{"compound": "SiC (polytype 4H, P63mc) with 7.6×10²⁰ cm⁻³ of Sn impurities at 1.56% occupancy of the C sublattice", "system": "neutral dopants periodically arranged on hexagonal sites (4 Si neighbors, symmetry 3m), undoped lattice constants from r2SCAN, SOC omitted", "method": "TASK on r2SCAN geometries", "remark": "not checked against measurements; another form is close in energy, and other methods may prefer it", "free-carrier-to-dopant ratio n_free/N_dop (carriers in host bands)": 0.00}
{"compound": "Bi-doped GaAs (F-43m, 3.4×10²⁰ cm⁻³, 1.56% of As sites substituted)", "system": "neutral dopants in a periodic supercell, undoped r2SCAN lattice parameters, without SOC", "method": "LAK on r2SCAN geometries", "remark": "not checked against measurements", "free-carrier-to-dopant ratio n_free/N_dop (carriers in host bands)": 0.00}
{"compound": "silicon (space group Fd-3m) substitutionally doped with carbon to 2.3×10²⁰ atoms/cm³ (0.463 atomic percent)", "system": "neutral dopants in a periodic supercell, undoped r2SCAN lattice parameters, without SOC", "method": "r2SCAN", "remark": "not checked against measurements", "free-carrier-to-dopant ratio n_free/N_dop (carriers in host bands)": 0.00}
{"compound": "F-43m 3C-SiC with N impurities filling 6.25% of the Si sites (N_N = 3.0×10²¹ cm⁻³)", "system": "neutral dopants in a periodic supercell, lattice constants fixed at the undoped r2SCAN values, 3m site symmetry, without SOC", "method": "r2SCAN", "remark": "not checked against measurements; one dopant per cell can't show mixed charge states", "free-carrier-to-dopant ratio n_free/N_dop (carriers in host bands)": 0.00}
{"compound": "4H-SiC (P63mc) with Ga on 2.78% of the C sites (1.3×10²¹ cm⁻³)", "system": "periodic array of neutral dopants, site beside 4 Si (hexagonal), at the undoped r2SCAN lattice, site symmetry 3m, no spin-orbit coupling", "method": "r2SCAN", "remark": "not checked against measurements; another form is close in energy, and other methods may prefer it; one dopant per cell can't show mixed charge states", "free-carrier-to-dopant ratio n_free/N_dop (carriers in host bands)": 0.00}
{"compound": "ZnO (P63mc) with Ge on 6.25% of the Zn sites (2.6×10²¹ cm⁻³)", "system": "periodic array of neutral dopants, at the undoped r2SCAN lattice, no spin-orbit coupling", "method": "r2SCAN", "remark": "not checked against measurements; one dopant per cell can't show mixed charge states", "free-carrier-to-dopant ratio n_free/N_dop (carriers in host bands)": 0.00}
{"compound": "cubic In2O3 (space group Ia-3) in which Ga replaces 1.56% of the In atoms (4.8×10²⁰ cm⁻³)", "system": "periodic supercell, dopant charge state q = 0, site next to 6 O, undoped r2SCAN cell parameters, site point group -3, SOC not included", "method": "LAK on r2SCAN geometries", "remark": "not checked against measurements; another form is close in energy, and other methods may prefer it", "free-carrier-to-dopant ratio n_free/N_dop (carriers in host bands)": 0.00}
{"compound": "beryllium-doped R3m InGaZnO4 with a dopant concentration of 3.1×10²¹ cm⁻³ (25% of the zinc sites)", "system": "crystal with separate Ga and Zn layers, neutral dopants in a periodic supercell, undoped r2SCAN lattice parameters, without SOC", "method": "HSE06 on r2SCAN geometries", "remark": "not checked against measurements", "free-carrier-to-dopant ratio n_free/N_dop (carriers in host bands)": 0.00, "calculated intrinsic band gap of the host material [eV]": 2.996, "calculated lowest unoccupied minus highest occupied band energy in the doped supercell over the k-point set [eV]": 3.085}
{"compound": "Si (Fd-3m) with N on 3.12% of the Si sites (1.5×10²¹ cm⁻³)", "system": "periodic array of neutral dopants, at the undoped r2SCAN lattice, site symmetry 3m, no spin-orbit coupling", "method": "TASK on r2SCAN geometries", "remark": "not checked against measurements; another form is close in energy, and other methods may prefer it; one dopant per cell can't show mixed charge states", "free-carrier-to-dopant ratio n_free/N_dop (carriers in host bands)": 0.00}
{"compound": "SnO2 (P42/mnm) doped on the Sn site at an atomic ratio Zr/(Zr + Sn) = 3.12% (8.6×10²⁰ cm⁻³)", "system": "neutral dopants in a periodic supercell, undoped r2SCAN lattice parameters, without SOC", "method": "HSE06 on r2SCAN geometries", "remark": "not checked against measurements", "free-carrier-to-dopant ratio n_free/N_dop (carriers in host bands)": 0.00, "calculated intrinsic band gap of the host material [eV]": 2.827, "calculated lowest unoccupied minus highest occupied band energy in the doped supercell over the k-point set [eV]": 2.963}
{"compound": "F-43m SiGe with [N_Ge] = 1.5×10²¹ cm⁻³ (6.25% of Ge sites)", "system": "ordered alloy, neutral dopants in a periodic supercell, undoped r2SCAN lattice parameters, 3m site symmetry, without SOC", "method": "LAK on r2SCAN geometries", "remark": "not checked against measurements; another form is close in energy, and other methods may prefer it; one dopant per cell can't show mixed charge states", "free-carrier-to-dopant ratio n_free/N_dop (carriers in host bands)": 0.00}
{"compound": "3C-SiC (F-43m) with In on 6.25% of the C sites (3.0×10²¹ cm⁻³)", "system": "periodic array of neutral dopants, at the undoped r2SCAN lattice, no spin-orbit coupling", "method": "HSE06 on r2SCAN geometries", "remark": "not checked against measurements; one dopant per cell can't show mixed charge states", "free-carrier-to-dopant ratio n_free/N_dop (carriers in host bands)": 0.00}